We ran hybrid DFT (HSE06) on N substituting for O (site 3 of 5) in α-NiMoO4 in C2/m (6.25% N) and found that its computed gap between filled and empty levels is 1.611 eV, its net spin moment of the cell is 7 μB and its largest spin moment on one atom is 1.711 μB.